clean (001) surface of germanium with 2×1 periodicity, reaction PH3(g) → PH2* + H* (dissociative adsorption; PH2 goes to the Ga atom and H to the Ge atom) at the two atoms of one dimer (bare Ge and bare Ga), 2.56 nm² cell / r2SCAN+rVV10 (remark: this method missed its lab check on barriers; the adsorbed state is at another site) / activation barrier from the adsorbed state: 1.25 eV